formula, case, theory, remark, Li 1s XPS chemical shift vs. Li on the Ga site (q = -2) [eV], Li 1s initial-state CLS vs. Li_Ga (q = -2) [eV], Li 1s XPS shift due to final-state effects (referenced to lithium substituting for gallium in the -2 charge state) [eV]
GaAs, "Li_i-Ga_As, charge -1, atom: Li with 7 Ga at 2.43 to 2.94 Å and 3 As at 2.56 Å, part of the defect", r2SCAN ΔSCF, "such values missed their lab check, which had only other elements; one k-point can split like atoms by about 0.3 eV", 2.16, 2.11, 0.05